DFT results

We ran r²SCAN+rVV10 on ZrSnTe3 (space group Pnma) and found that its nearest neighbours (Zr–Te) is 2.89 Å and its nearest neighbours (Sn–Te) is 2.92 Å.

When Ba3Y2ReO9 (barium yttrium rhenium oxide) (space group P-3m1) is calculated with r²SCAN, the nearest neighbours (Re–O) is 1.92 Å, the nearest neighbours (Y–O) is 2.15 Å and the nearest neighbours (Ba–O) is 2.90 Å.

When CsLi3I4 (cesium lithium iodide) (space group Pm) is calculated with r²SCAN+rVV10, the nearest neighbours (Li–I) is 2.71 Å and the nearest neighbours (Cs–I) is 3.82 Å.

We ran r²SCAN on Na2AlOsO6 (space group Fm-3m) and found that its nearest neighbours (Al–O) is 1.87 Å, its nearest neighbours (Os–O) is 1.87 Å and its nearest neighbours (Na–O) is 2.64 Å.

When Ca2Rh2As (calcium rhodium arsenide) (space group Fdd2) is calculated with r²SCAN, the nearest neighbours (Rh–As) is 2.41 Å and the nearest neighbours (Ca–Rh) is 2.95 Å.

We ran r²SCAN on Na2PuO3 (sodium plutonium oxide) (space group C2/c) and found that its nearest neighbours (Pu–O) is 2.23 Å and its nearest neighbours (Na–O) is 2.38 Å.

We ran r²SCAN on PbYb2AlF9 (space group P-1) and found that its nearest neighbours (Al–F) is 1.76 Å, its nearest neighbours (Yb–F) is 2.17 Å and its nearest neighbours (Pb–F) is 2.56 Å.

We ran r²SCAN on intermetallic Ba2Pd5In3 (space group Ibam) and found that its nearest neighbours (Pd–In) is 2.67 Å and its nearest neighbours (Ba–Pd) is 3.36 Å.

When C4H6S3 (space group P21/c) is calculated with r²SCAN+rVV10, the nearest neighbours (C–H) is 1.09 Å and the nearest neighbours (C–S) is 1.67 Å.

When CoVAsO6 (space group P-31c) is calculated with r²SCAN+U, the nearest neighbours (As–O) is 1.83 Å, the nearest neighbours (V–O) is 1.87 Å and the nearest neighbours (Co–O) is 2.13 Å.

We ran r²SCAN on intermetallic CaSc3In4 (space group R-3m) and found that its nearest neighbours (Sc–In) is 3.07 Å and its nearest neighbours (Ca–In) is 3.15 Å.

We ran r²SCAN on YAgF4 (space group Cmmm) and found that its nearest neighbours (Y–F) is 2.13 Å and its nearest neighbours (Ag–F) is 2.41 Å.

When GdScCl6 (space group C2) is calculated with r²SCAN+rVV10, the nearest neighbours (Sc–Cl) is 2.49 Å and the nearest neighbours (Gd–Cl) is 2.67 Å.

When BaEuAg2 (space group Pmn21) is calculated with r²SCAN, the nearest neighbours (Ag–Ag) is 2.93 Å, the nearest neighbours (Eu–Ag) is 3.20 Å and the nearest neighbours (Ba–Ag) is 3.44 Å.

We ran r²SCAN on Ba4KSb3O12 (space group Im-3m) and found that its nearest neighbours (Sb–O) is 1.86 Å, its nearest neighbours (K–O) is 2.35 Å and its nearest neighbours (Ba–O) is 2.98 Å.

When intermetallic Mg2ZrPd9 (space group P4/mmm) is calculated with r²SCAN, the nearest neighbours (Mg–Pd) is 2.76 Å, the nearest neighbours (Pd–Pd) is 2.78 Å and the nearest neighbours (Zr–Pd) is 2.80 Å.

We ran r²SCAN+rVV10 on Ba2SrGa2As4 (space group C2/m) and found that its nearest neighbours (Ga–As) is 2.41 Å, its nearest neighbours (Sr–As) is 3.09 Å and its nearest neighbours (Ba–As) is 3.28 Å.

When intermetallic Pt2NiIn (space group P4/mmm) is calculated with r²SCAN, the nearest neighbours (Pt–In) is 2.76 Å and the nearest neighbours (Pt–Ni) is 2.76 Å.

We ran r²SCAN on Mg5Pt4Zn4 (space group I4/m) and found that its nearest neighbours (Pt–Zn) is 2.55 Å and its nearest neighbours (Mg–Pt) is 2.61 Å.

When Ba2Sr2Bi2Se (barium strontium bismuth selenide) (space group I4/mmm) is calculated with r²SCAN+rVV10, the nearest neighbours (Sr–Se) is 2.82 Å, the nearest neighbours (Ba–Se) is 3.27 Å and the nearest neighbours (Ba–Bi) is 3.53 Å.

When Sr2Ag5Zn2 (space group P4/mmm) is calculated with r²SCAN, the nearest neighbours (Zn–Zn) is 2.54 Å, the nearest neighbours (Ag–Zn) is 2.63 Å, the nearest neighbours (Ag–Ag) is 3.15 Å and the nearest neighbours (Sr–Ag) is 3.15 Å.

When intermetallic Ti3NbMn (space group C2/m) is calculated with r²SCAN, the nearest neighbours (Ti–Mn) is 2.44 Å, the nearest neighbours (Mn–Mn) is 2.53 Å and the nearest neighbours (Ti–Nb) is 2.80 Å.

We ran r²SCAN on Ni2Si3 (nickel silicide) (space group P63/mmc) and found that its nearest neighbours (Ni–Si) is 2.28 Å.

We ran r²SCAN on Pd14AuAl (space group Amm2) and found that its nearest neighbours (Pd–Al) is 2.72 Å, its nearest neighbours (Pd–Pd) is 2.73 Å and its nearest neighbours (Pd–Au) is 2.75 Å.

We ran r²SCAN+rVV10 on Sc2Po3 (space group C2/m) and found that its nearest neighbours (Sc–Po) is 2.98 Å.

We ran r²SCAN+rVV10 on Pd3RhSe8 (palladium rhodium selenide) (space group R-3m) and found that its nearest neighbours (Rh–Se) is 2.48 Å and its nearest neighbours (Pd–Se) is 2.50 Å.

We ran r²SCAN on La2CuO4 (lanthanum copper oxide) (space group Cmce) and found that its nearest neighbours (Cu–O) is 1.91 Å and its nearest neighbours (La–O) is 2.33 Å.

We ran r²SCAN+U on CsRb2UCl6 (space group P21/c) and found that its nearest neighbours (U–Cl) is 2.76 Å, its nearest neighbours (Rb–Cl) is 3.29 Å and its nearest neighbours (Cs–Cl) is 3.33 Å.

We ran r²SCAN+rVV10 on C26H28CdN4O8 (space group P-1) and found that its nearest neighbours (H–O) is 0.98 Å, its nearest neighbours (N–H) is 1.02 Å, its nearest neighbours (H–C) is 1.08 Å, its nearest neighbours (C–O) is 1.26 Å, its nearest neighbours (N–C) is 1.32 Å and its nearest neighbours (C–C) is 1.39 Å.

We ran r²SCAN+rVV10 on Na3Y3NpSe8 (sodium yttrium neptunium selenide) (space group R-3m) and found that its nearest neighbours (Np–Se) is 2.84 Å, its nearest neighbours (Y–Se) is 2.86 Å and its nearest neighbours (Na–Se) is 3.00 Å.

When Y5Sn2Sb2 (yttrium tin antimonide) (space group Cmce) is calculated with r²SCAN+rVV10, the nearest neighbours (Y–Sn) is 3.09 Å and the nearest neighbours (Y–Sb) is 3.11 Å.

We ran r²SCAN+rVV10 on C32H26CrN6S8 (space group P-1) and found that its nearest neighbours (H–C) is 1.08 Å, its nearest neighbours (N–C) is 1.18 Å, its nearest neighbours (C–C) is 1.36 Å, its nearest neighbours (C–S) is 1.61 Å and its nearest neighbours (N–Cr) is 1.97 Å.